DFT results

When NbMoAlC [P-3m1] is calculated with MS0, the enthalpy of formation is -0.31 eV/atom.

When TiWAl$_{6}$ [C2/m] (-0.5% uniaxial strain along [100]) is calculated with EAM (force field) (remark: doubtful: it relaxed to a cell whose proportions differ from the given one's by over 8%), the cell volume per atom is 16.8 Å^3/atom.

When Ni$_{2}$B [P6$_{3}$/mmc] is calculated with GGA-PBEsol, the theoretical E$_{gap}$ is 0.00 eV. Experiment gives Ni2B (I4/mcm) a band gap of 0 eV (metallic, no gap).

We ran WC on Tl$_{2}$PdF$_{3}$Br [Amm2] and found that its cell volume per atom is 21.8 Å^3/atom.

We ran SevenNet-l3i5 (machine-learned potential) on LiRuO$_{3}$ [R$\bar{3}$] and found that its min. optical phonon freq. at Γ (imag. as negative) is 98.24 cm^-1.

When an ultrathin sheet of SnCdSe$_{2}$ is calculated with r²SCAN (remark: doubtful), the IP is 5.19 eV.

When TiVPb$_{2}$S$_{8}$ [P$\bar{3}$m1] (on the lattice of TiVSn2S8) is calculated with r²SCAN, the average DOS within approximately ±0.4 eV of the Fermi level is 0.316 states/eV per atom, the electron spin polarization in an energy window around E$_{F}$ is 56.48 % and the maximum spin magnetic moment on a single atom is 1.295 μB.

We ran GGA-PBEsol on Mn5Fe2Pt3 [P4/mmm] and found that its crystal density is 12.63 g/cm³, its average nearest-neighbor distance ⟨d$_{NN}$⟩ is 2.515 Å, its lattice constant a is 2.825 Å, its cell parameter along the c axis is 16.01 Å and its Pt-site bond length averaged over the 14 nearest neighbours is 2.794 Å.

We ran r²SCAN on CuCoSnSe$_{4}$ [Imma] (on the lattice of CuCoSnS4) and found that its G$_{H}$ is 41.30 GPa, its VRH-averaged elastic modulus E is 114.0 GPa, its Hill-averaged Poisson ratio is 0.380, its polycrystalline longitudinal sound velocity is 5.372 km/s and its shear sound speed (polycrystalline) is 2.360 km/s.

We ran SCAN on Ti$_{3}$Sn [Pm$\bar{3}$m] and found that its cell volume per atom is 17.7 Å^3/atom.

We ran PET-OMat-S (machine-learned potential) on Ta$_{2}$W$_{3}$Ru$_{4}$ [P$\bar{3}$m1] and found that its enthalpy of formation is 0.04 eV/atom.

We ran LDA on InGa$_{2}$BP$_{4}$ [P$\bar{4}$m2] and found that its theoretical min. direct gap is 0.391 eV.

We ran r²SCAN on CuSb [P2$_{1}$/m] (at 8 GPa) and found that its longest Sb–neighbour distance in the first coordination sphere is 2.860 Å and its volume change is -7.100 %.

When Ru$_{2}$RhNiAl$_{4}$ [P4mm] is calculated with GGA-PBEsol (remark: doubtful), the average DOS within approximately ±0.2 eV of the Fermi level is 0.501 states/eV per atom.

We ran HSE on NaAg$_{2}$AlH$_{6}$ [Fm$\bar{3}$m] and found that its average electron effective mass is 0.49 mₑ.

When Ti$_{2}$MoGe$_{6}$ [C222] (-1% biaxial strain in the (001) plane) is calculated with r2SCAN+SOC, the cell volume per atom is 15.2 Å^3/atom.